Simulation summary

CdBe3Te4 in I-42m was studied in r2SCAN, where its bulk elastic modulus equals 54 GPa. Within PET-OMat-S (machine-learned potential), TaNb3B4 in Pm-3m is found to have a VRH shear modulus G of 131.5 GPa, a Hill Young's modulus E_H of 331.0 GPa, an ω_max(Γ) of the simulation cell of 576.1 cm^-1, an enthalpy of mixing ΔH_mix from the Fm-3m end members TaB and NbB of -0.407 meV per atom, a Poisson's ratio (Voigt–Reuss–Hill average) of 0.258 and a longitudinal wave speed c_L in a polycrystal of 6.898 km s⁻¹.